Computed values

crystal & space group & case & method & remark & result & measured \\
\hline
triclinic PdS6Ti2 & #2 & at 300 K & r²SCAN+rVV10 & - & frequency at 50% cumulative lattice thermal conductivity 64 1/cm; frequency at 90% cumulative lattice thermal conductivity 201 1/cm & - \\
olivine-type CaGaO4Y & - & - & HSE06 & - & electronic dielectric constant 3.25; optical refractive index 1.80; linear birefringence 0.005; reflectance in the transparent region below the gap 0.082; electronic polarizability 10.1 Å³ per formula unit & - \\
α-MnSe & #225 & - & r²SCAN & - & max. phonon frequency 231 1/cm; highest zone-centre LO frequency 231 1/cm; average phonon frequency 126 1/cm; Debye temperature from the mean lattice vibrational frequency 242 K; max. phononic bandgap width 0 1/cm; ZPE 23.4 meV atom⁻¹ & Debye temperature 360 K (cubic) \\
ZnGa4As4S & R3m & - & r²SCAN & - & average frequency weighted by the Zn partial VDOS 135 1/cm; average frequency weighted by the Ga partial VDOS 181 1/cm; average frequency weighted by the As partial VDOS 188 1/cm; average frequency weighted by the S partial VDOS 247 1/cm & - \\
orthorhombic O4TeZn & #30 & - & r²SCAN & signs depend on the cell's orientation & d15 4.4 pC/N; d24 -0.5 pC/N; d31 -1.0 pC/N; d32 0.6 pC/N; d33 1.8 pC/N & - \\
orthorhombic BaO16Ta6 & #38 & electron carriers & HSE06 + SOC & - & Seebeck coefficient (1e+18 cm⁻³ doping, 900 K) -684 μV/K; Seebeck coefficient (1e+19 cm⁻³ doping, 900 K) -486 μV/K; Seebeck coefficient (1e+20 cm⁻³ doping, 900 K) -290 μV/K; Seebeck coefficient (1e+21 cm⁻³ doping, 900 K) -115 μV/K & - \\
cubic Cl3CsSn & - & p-type carriers & r²SCAN + SOC & The undoped crystal's own electrons and holes change the coefficient by 10 μV/K or more up to 10¹⁸ per cm³ at 900 K, and the second set's often at heavier doping and lower temperature too. Those values hang on the gap, and on giving electrons and holes the same relaxation time. r2SCAN usually makes a gap too narrow. HSE06 gives these bands a gap of 0.81 eV & Seebeck coefficient (1e+18 cm⁻³ doping, 300 K) 180 μV/K; Seebeck coefficient (1e+19 cm⁻³ doping, 300 K) 60 μV/K & - \\
spinel Co2CuS4 & - & - & r²SCAN & - & (1/ρ)(dρ/dT) at 300 K 0.40 % per K; ρ(77 K) 10 uOhm cm; lowest 8 nm nanowire resistivity among the three axes at 300 K 110 uOhm cm; current-weighted average electron MFP ⟨ℓ⟩ at 300 K 2.4 nm; Drude momentum relaxation time at 300 K 7.9 fs; electronic contribution to the thermal conductivity at 300 K (Wiedemann–Franz law) 7.9 W/(m K) & - \\
rhombohedral B3Be3F4LiO9Sr3 & #160 & at 600 K & r²SCAN & - & phononic part of the thermal conductivity 1.3 W/(m K); phonon thermal conductivity of the isotopically pure crystal 1.3 W/(m K); lattice thermal conductivity at a grain size of 100 nm 1.3 W/(m K); lattice thermal diffusivity (D_lat) 0.42 mm²/s; volumetric specific heat at constant volume 3.12 MJ/(m³ K); anharmonic linewidth/frequency (heat-capacity-weighted, %) 6.0 & - \\
α-O8Pb3V2 & - & - & r²SCAN & - & maximum Pockels coefficient r_max 6.70 pm/V; max. electro-optic FOM (n³r) 74.3 pm/V; highest n³r normalized by the relative permittivity in the field direction 2.37 pm/V & - \\
hexagonal CmHBr2 & #194 & at 300 K & r²SCAN+rVV10 & - & frequency ω at which the normalized cumulative κL of 100 nm grains reaches 50% 60 1/cm; frequency ω at which the normalized cumulative κL of 100 nm grains reaches 90% 102 1/cm & - \\
RbSbB2O6 & Pmn21 & - & r²SCAN & - & maximum electronic contribution to the Pockels coefficient 0.76 pm/V & - \\